ωB97M-V/SMD//B3LYP-D4 with no outer waters run on aqueous conversion of [Ru(C2O4)(OH)(H2O)3]⁻ (octahedral, singlet, ligand bound by 2 carboxyl O) to [Ru(C2O4)(OH)(H2O)4]⁻ (octahedral, singlet, ligand bound by 1 carboxyl O), balanced by liquid water; ligand, in any protonation state: oxalate (remark: not checked against measurements) finished: standard Gibbs energy change at 25 °C = 28.8 kJ/mol
PBEsol on HSE06 geometries run on monoclinic Ga2O3, Fe substituting for Ga adjacent to a Li interstitial, charge +1, spin 5/2, on the Ga site with 6 O at a mean 2.00 Å, about C1 symmetry, nucleus: O with 3 Ga at 1.86 to 2.11 Å and 1 Fe at 2.05 Å, 2.05 Å from the atom with the most spin finished: isotropic ¹⁷O hyperfine coupling a = -10.1 MHz, axial ¹⁷O hyperfine coupling b (A∥ = a + 2b) = -2.91 MHz, quadrupole coupling eQVzz/h of ¹⁷O = -2.65 MHz, net spin on the atom (in its Voronoi cell) = 0.106 electrons